Computed values

| formula | symmetry | case | theory | remark | result |
|---|---|---|---|---|---|
| Ge-Ge bond cleavage by F⁻ in the germanium cluster model GeH(GeH3)(OH)-GeH3 in water | - | 3 further explicit waters, etchant at 1 mol/L, direct path with no adduct | ωB97M-V/C-PCM//B3LYP-D4 | this method missed its lab check | G_rel of the reactant complex (RC) at 25 °C, with the infinitely separated reactants set to zero 30.8 kJ/mol; Gibbs free energy of the first transition state (Ge-F bond formation and Ge-Ge bond cleavage) relative to the separated reactants at 25 °C 103.0 kJ/mol; intermediate free energy referenced to the free reactants (bond broken, entering group bonded to the centre, 25 °C) 99.6 kJ/mol; TS2 free energy referenced to the free reactants (H-transfer step, T = 25 °C) 115.1 kJ/mol; Gibbs energy ΔG of the post-reactive complex relative to the reactants at infinite separation (25 °C) 31.7 kJ/mol |
| α-quartz SiO2 | P3221 | interstitial Au, in the growth that favours it most, with chemical potentials relative to the elements of 0 eV for Au | r2SCAN with HSE06 band edges | a lower state may be missing; an unsure finite-size correction; not checked against measurements | energy of formation for net charge +2 with the electron chemical potential at the VBM -0.61 eV |
| SiHCl3 on Si-terminated tetragonal MoSi2(112) with 12.1 preadsorbed O atoms per nm² | - | 1.24 nm² cell | r2SCAN+rVV10//rev-vdW-DF2 | the same calculation in rev-vdW-DF2 missed its lab check on clean surfaces; the surface itself rearranges; the layer has a lower arrangement that the search missed; may include a further rebuilding of the surface | surface binding energy of the adsorbate, Eb (negative if bound) -0.56 eV |
| hydrogenated amorphous SiCN with 21 atomic percent hydrogen (simulated as Si46N32C26H28) | - | reaction Si-N + HF → Si-F + H-N of one molecule with one Si-N bond, at one 1.79 Å bond picked as typical, with the attacked Si bonded to 3 N and 1 C, and the leaving N to 3 Si at angles of 116° and 120° to the bond, at the transition state | r2SCAN+rVV10 | the glass is a bond-switching model; the attacked bond doesn't fully break; a higher saddle may lie on the way | imaginary wavenumber ν̃‡ with the spectator glass atoms fixed 114 cm^-1; Si–N distance (attacked atom to leaving atom) 1.96 Å; d(Si–F) between the attacked atom and the F from the molecule 2.17 Å; separation between the incoming molecule's F and the transferred H 1.36 Å; distance of the transferred hydrogen atom from the leaving nitrogen atom 1.10 Å |